Within ωB97M-V//ωB97X-D3(BJ), gaseous CuH(acac)⁻ (anion of: (acetylacetonato)hydridocopper) is found to have a multiplicity of the electronic ground state of 1. Within r2SCAN+rVV10, the reaction CoCp(CO)2 → Co(C5H5)(CO)* + CO* (dissociative adsorption) on Mo(110) surface, no adsorbates or surface termination groups (1.12 nm² cell) is found to have a Bader charge of the reacting Mo atom at the transition state of 0.52 e, a Bader charge of the reacting Co atom at the transition state of 0.40 e and a Bader charge of the reacting C atom at the transition state of 0.14 e.